DFT results

Crystal & Space group & System & Method & Remark & Result & measured \\
\hline
tetragonal LaAlO3 (lanthanum aluminum oxide) & No. 140 & - & DFT (PBEsol) & - & static dielectric constant 26.7 & LaAlO3 (phase not stated): static permittivity = 25.1 \\
rhombohedral Li2NbBiO6 & No. 146 & ordering with R3 symmetry, 23% of pairs unlike & DFT (PBE) & - & volume 12.4 Å³ per atom & - \\
AlBN2 & R3 & - & PET-MAD-S 1.6 (machine-learned potential) & doubtful: it includes the strain energy of another functional's geometry & formation energy -1.06 eV per atom & - \\
orthorhombic ordered Cd0.25Zn0.75O & No. 38 & - & DFT (PBE) & - & mean electron effective mass 0.10 electron masses & - \\
orthorhombic PbGeO4 & No. 65 & - & MACE-MPA-0 (machine-learned potential) & - & formation energy -1.30 eV per atom & - \\
tetragonal RuNiIrAl2 & No. 107 & - & MACE-MPA-0 (machine-learned potential) & doubtful: it relaxed to a cell whose proportions differ from the given one's by over 8% & lowest optical phonon at the zone centre (negative if imaginary) 118.4 cm⁻¹ & - \\
Mo2S3Se & - & sheet, +1% biaxial strain in its plane & HSE06@PBE & - & calculated band gap 2.19 eV & - \\
HfZrO4 & P21/c & on the lattice of HfVO4 & DFT (PBE) & - & mean distance to the nearest neighbour 2.031 Å; mean distance from the Zr site to its 6 nearest neighbours 2.048 Å & - \\
TaWC2 & P-6m2 & - & DFT (PBE) & - & volume 12.7 Å³ per atom & - \\
VTeSe & - & two-dimensional crystal, constrained to the NbTeSe lattice & MACE-MPA-0 (machine-learned potential) & - & lowest optical phonon at the zone centre (negative if imaginary) 89.13 cm⁻¹ & - \\
trigonal ordered InAg2Cl2.5Br0.5 & No. 156 & biaxially strained by +2% in the (10-10) plane & HSE06@PBE & - & calculated band gap 2.80 eV & - \\
trigonal ordered SnS1.5Se0.5 & No. 156 & - & LDA (VWN) & - & calculated band gap 0.46 eV & - \\
TiZrTaV & Pmm2 & - & DFT (PBE) & - & density of states within about 0.2 eV of the Fermi level 1.459 states/eV per atom; mean Fermi velocity 2.924 10⁵ m/s & - \\
Cu2ScAlO4 & P-3m1 & - & DFT (r2SCAN) & - & elastic constant C33 487.4 GPa; elastic constant C44 29.03 GPa & - \\
orthorhombic ordered W0.5Mo0.5S0.5Se1.5 & No. 31 & - & GFN1-xTB (tight binding) & - & mean electron effective mass 0.82 electron masses & - \\
Hf2SSe3 & P3m1 & +2% biaxial strain in the (0001) plane & PBE+D3(BJ) & - & lowest optical phonon at the zone centre (negative if imaginary) 22.81 cm⁻¹ & - \\